Computed values

| compound | symmetry | case | theory | computed band gap Eg [eV] |
|---|---|---|---|---|
| MgSn7O8 | Amm2 | isolated sheet, 2-layer stack | HSE06+D3(BJ) | 2.17 |